WICl₃ in C2/c / r2SCAN+U+rVV10 / magnitude of the W spin magnetic moment with spin-orbit coupling: 1.21 μB
VMo₂Pd₈ in C2/m / r2SCAN / Mo quadrupolar coupling constant C_Q (absolute value): 0.752 MHz / highest Mo NQR frequency: 0.224 MHz
Ti₄WRh₃ in P4/mmm / r2SCAN / energy width ΔE of the hyperbolic window: 0.00 eV / average interband ε₂ between 800 and 2500 nm: 42
K3Na(SO3)2 in P-3m1 / r2SCAN / V_zz at the Na nucleus: 0.036 ×10²¹ V/m² / electric field gradient asymmetry η at the sodium nucleus: 0.00 / Na quadrupolar coupling constant C_Q (absolute value): 0.090 MHz / highest Na NQR frequency: 0.045 MHz / V_zz at the S nucleus: -19.0 ×10²¹ V/m² / electric field gradient asymmetry η at the sulfur nucleus: 0.00